Simulation summary

crystal; symmetry; system; functional; remark; result
cubic tantalum carbide; Fm-3m, no. 225; dissolved Sb, rich limits set by the pure elements or spontaneous vacancies, ignoring other compounds; r²SCAN; "this method missed its lab check; may not be converged with the cell's size; this route is in doubt"; "equilibrium activation energy of diffusion by C vacancies, from its most stable site (Ta-rich) 5.83 eV; equilibrium activation energy of diffusion by C vacancies, from its most stable site (C-rich) 7.72 eV"
amorphous Ga2O3; -; "12 O atoms (those within 4 Å of the defect) at interstitial H (charge -1; as H on metal; nearest metals Ga at 1.6 Å, Ga at 2.3 Å, Ga at 3.0 Å, Ga at 3.1 Å and Ga at 3.2 Å)"; r²SCAN; "not checked against measurements; a learned potential made the glass; usually not the lowest form at this charge; without the cell's charged background, about 0.2 eV higher per unit of positive charge"; mean initial-state O 1s binding-energy shift (relative to the same atoms without the defect) -0.06 eV
amorphous Ga-Zn-O with Ga:Zn = 1:5; -; "O atom (bonded to 1 Ga and 3 Zn; 3.04 Å from the defect) at an O vacancy with one H 2.1 Å away (charge -1; as H on metal; the missing O was bonded to 1 Ga and 2 Zn; the metals nearest to the vacant site are Ga at 1.4 Å, Zn at 1.7 Å, Zn at 1.7 Å, Zn at 2.9 Å and Ga at 3.2 Å)"; r²SCAN; "such values missed their lab check; a learned potential made the glass; metals trap two of the electrons, and in HSE06 such forms are almost never as stable as charge +1; the sign means little, as η is near 1"; "quadrupole coupling C_Q of ¹⁷O -1.32 MHz; field-gradient asymmetry η 0.95"
otherwise H-terminated 4H-SiC(0001) with bilayer steps; -; reaction H(g) + CH3* → CH4(g) (abstraction by a radical) at a surface C atom at a step's edge, a neighbouring C bears H, 2.62 nm² cell; HSE06-D3(BJ)//r²SCAN+rVV10; r2SCAN+rVV10 missed its lab check on barriers; "activation barrier (from the adsorbed state) 1.03 eV; transition-state energy (relative to the separated reactants) 1.03 eV; reverse barrier (from the adsorbed products) 2.43 eV; overall barrier (largest rise from any state to a later one, desorption included) 1.03 eV"
Zr on Hf's site in amorphous Hf41Si11N48; -; mean over sites; RPBE on r²SCAN geometries; "not checked against measurements; a learned potential made the glass; sites were chosen for an easy hop of the host's atom"; "binding energy to a neighbouring Hf vacancy (positive if they attract) 0.00 eV; barrier to hop into a neighbouring Hf vacancy 1.62 eV; activation energy of the vacancy hop relative to Hf's own (barrier difference less binding) -0.03 eV"
amorphous Al3O3N; -; reaction Al-O + HCl → Al-Cl + H-O of one molecule with one Al-O bond, at one 1.81 Å bond picked for a low transition state, with the attacked Al bonded to 4 O and 1 N, and the leaving O to 3 Al at angles of 102° and 130° to the bond; rev-vdW-DF2 on r²SCAN+rVV10 geometries; "the same calculation in r2SCAN+rVV10 missed its lab check on reaction energies; a learned potential made the glass; other bonds change too; the search is unsure in glasses with a metal; the molecule falls apart with no barrier; the attacked bond doesn't fully break"; reaction energy (from the free gas and the empty glass, negative if favourable) 1.17 eV
clean GaN(10-10); -; "C atom (in C8H13Pt; bonded to H and 2 C; one of 2 alike) of reacted Pt(MeCp)Me3 (split into C8H13Pt (on Ga and N) and CH3 (on Ga)), coverage 1.01 per nm²"; r²SCAN ΔSCF on r²SCAN+rVV10 geometries; "not checked against measurements; other products may be lower"; "core-level C 1s binding-energy shift (relative to C bonded to H, 2 C and Pt in gaseous Pt(MeCp)Me3, a mean over 4 such atoms) -0.35 eV; initial-state part of the C 1s shift (relative to C bonded to H, 2 C and Pt in gaseous Pt(MeCp)Me3, a mean over 4 such atoms) 1.09 eV; final-state (screening) part of the C 1s shift (relative to C bonded to H, 2 C and Pt in gaseous Pt(MeCp)Me3, a mean over 4 such atoms) -1.44 eV"
ferroelectric orthorhombic (Pca2_1) Hf0.5Zr0.5O2(111) sandwiched between short-circuited Pt(111) electrodes; -; 6 cation planes thick, ordered alloy, fcc Pt strained to fit the film, abrupt single-domain model, polarization counted from cubic fluorite, with 1/2 O removed and 1/2 N added for each outermost cation at its top interface, polarized away from the top interface; LDA on r²SCAN+rVV10 geometries; the same calculation in HSE06 missed its lab check; "electron barrier (interface that the polarization points away from) 1.74 eV; electron barrier (interface that the polarization points toward) 1.97 eV; hole barrier (interface that the polarization points away from) 2.24 eV; hole barrier (interface that the polarization points toward) 2.01 eV"
initially clean Si(100)-p(2×2) with buckled dimers after adsorption of 3.4 N atoms per nm²; -; 1.18 nm² cell; r²SCAN+rVV10; a rebuilt layer, which a real surface needn't reach; "mean Bader charge (added N bonded to 3 Si, with at least one of those over 0.6 Å above it) -2.35 e; mean N-Si bond length (added N bonded to 3 Si, with at least one of those over 0.6 Å above it) 1.759 Å"
hydroxylated α-Al2O3(0001), with 15.3 bridging OH per nm²; -; reaction O-H* + SiI4 → O-SiI3* + HI (first ligand exchange), 1.37 nm² cell; rev-vdW-DF2//r²SCAN+rVV10; r2SCAN+rVV10 missed its lab check on barriers; "activation barrier (from the adsorbed state) 1.20 eV; transition-state energy (relative to the separated reactants) 0.59 eV; reverse barrier (from an intermediate) 1.43 eV; overall barrier (largest rise from any state to a later one, desorption included) 1.20 eV"
amorphous In-Zn-O with In:Zn = 1:5; -; "Zn atom (with a share of the trapped electrons; neighbours O at 1.96 and 2.02 Å; H at 1.76 Å; nearest metal Zn at 2.51 Å; 1.71 Å from the defect) at an O vacancy with one H 2.7 Å away (charge -1; as H on metal; the missing O was bonded to 4 Zn; the metals nearest to the vacant site are Zn at 1.6 Å, Zn at 1.7 Å, Zn at 1.7 Å, Zn at 2.8 Å and Zn at 3.1 Å)"; r²SCAN; "not checked against measurements; a learned potential made the glass; metals trap two of the electrons, and in HSE06 such forms are almost never as stable as charge +1; without the cell's charged background, about 0.2 eV higher per unit of positive charge; with the core hole its sign may differ"; "initial-state Zn 1s binding-energy shift (relative to its element's mean in the defect-free film) 1.25 eV; initial-state Zn 1s binding-energy shift (relative to the same atom without the defect) 0.92 eV"
the gas-phase protolysis WOF4 + H2O2 → WO(OOH)F3 + HF; -; -; ωB97M-V//ωB97X-D3(BJ); -; "Eckart tunneling factor at the highest transition state (100 °C) 1.3; Eckart tunneling factor at the highest transition state (200 °C) 1.2; Eckart tunneling factor at the highest transition state (300 °C) 1.1; Eckart tunneling factor at the highest transition state (400 °C) 1.1"